Task: estimate the MACE-MPA-0 (machine-learned potential) result for YLu3S3O4 (Amm2, #38).
Answer: Hill-averaged shear modulus GH 37.76 GPa, VRH Young's modulus 99.85 GPa, highest Γ-point phonon frequency of the simulation cell 503.9 cm⁻¹, enthalpy of mixing ΔH_mix from the Amm2 end members Y4S3O4 and Lu4S3O4 4.477 meV/atom, VRH Poisson's ratio 0.322 and polycrystalline longitudinal sound velocity 4.482 km/s

Q: What does r2SCAN give for VGe2O6 (C2/c, #15)?
A: The Hill-averaged shear modulus GH is 52.47 GPa, the VRH Young's modulus is 132.5 GPa, the maximum spin magnetic moment on a single atom is 0.848 μ_B, the VRH Poisson's ratio is 0.263, the polycrystalline longitudinal sound velocity is 6.168 km/s and the aggregate shear-wave velocity VS is 3.497 km/s.

Task: estimate the PBEsol result for cadmium gallium bismuth sulfide (CdGa4Bi4S) (R3m, #160).
Answer: Hill-averaged shear modulus GH 21.86 GPa, VRH Young's modulus 56.20 GPa, elastic modulus C11 78.07 GPa, elastic modulus C12 28.09 GPa, elastic modulus C13 24.29 GPa and elastic modulus C33 83.26 GPa

Q: What does SevenNet-l3i5 (machine-learned potential) give for silver gold vanadium selenide (Ag2AuVSe4) (P-42m, #111)?
A: The Hill-averaged shear modulus GH is 4.81 GPa, the VRH Young's modulus is 13.20 GPa, the highest Γ-point phonon frequency of the simulation cell is 309.7 cm⁻¹, the VRH Poisson's ratio is 0.374, the polycrystalline longitudinal sound velocity is 2.133 km/s and the aggregate shear-wave velocity VS is 0.958 km/s.

Task: estimate the PET-OMat-S (machine-learned potential) result for cesium rubidium selenide (CsRbSe6) (P1, #1).
Answer: Hill-averaged shear modulus GH 3.99 GPa, VRH Young's modulus 10.25 GPa, highest Γ-point phonon frequency of the simulation cell 252.1 cm⁻¹, enthalpy of mixing ΔH_mix from the P-1 end members CsSe3 and RbSe3 2.571 meV/atom, VRH Poisson's ratio 0.283 and polycrystalline longitudinal sound velocity 1.851 km/s

Task: estimate the MACE-MPA-0 (machine-learned potential) result for NiCu4Ag2Zn intermetallic (P4/mmm, #123).
Answer: Hill-averaged shear modulus GH 40.13 GPa, VRH Young's modulus 107.8 GPa, elastic modulus C11 180.8 GPa, elastic modulus C12 57.16 GPa, elastic modulus C13 104.6 GPa and elastic modulus C33 135.6 GPa

Task: estimate the rev-vdW-DF2 result for MoSeTe (P63mc, #186).
Answer: Hill-averaged shear modulus GH 33.70 GPa, VRH Young's modulus 81.24 GPa, elastic modulus C11 149.9 GPa and elastic modulus C12 35.32 GPa

Q: What does PET-MAD-S 1.6 (machine-learned potential) give for ZrNb2V3Ir2 intermetallic (C2, #5)?
A: The Hill-averaged shear modulus GH is 84.04 GPa, the VRH Young's modulus is 218.6 GPa, the highest Γ-point phonon frequency of the simulation cell is 309.8 cm⁻¹, the enthalpy of mixing ΔH_mix from the P-4m2 end members ZrNb5Ir2 and ZrV5Ir2 is 12.98 meV/atom, the VRH Poisson's ratio is 0.300 and the polycrystalline longitudinal sound velocity is 5.250 km/s.